Calculated properties

Formula; System; Theory; Remark; Oxygen-17 quadrupolar coupling C_Q [MHz]
amorphous InGaZnO4 of low density (5.24 g/cm³); "O atom (bonded to 1 In, 1 Ga and 1 Zn; 3.17 Å from the defect) at an O vacancy holding one H (charge +1; as H on metal; the missing O was bonded to 2 In and 2 Zn; nearest metals In at 2.2 Å, Zn at 2.3 Å, Zn at 3.2 Å, In at 3.3 Å and Ga at 3.5 Å)"; HSE06 on r2SCAN geometries; "such values missed their lab check; a learned potential made the glass; includes a lasting rearrangement of the glass"; 6.01
amorphous In-Ga-Zn oxide (In:Ga:Zn = 5:1:6); "O atom (bonded to 1 In and 2 Zn; 3.73 Å from the defect) at interstitial H (charge -1; as a hydroxyl; nearest metals Zn at 2.4 Å, Zn at 2.5 Å, In at 2.5 Å, Zn at 2.5 Å and In at 2.9 Å)"; HSE06 on r2SCAN geometries; "such values missed their lab check; a learned potential made the glass; metals trap two of the electrons, and in HSE06 such forms are almost never as stable as charge +1; includes a lasting rearrangement of the glass"; 4.50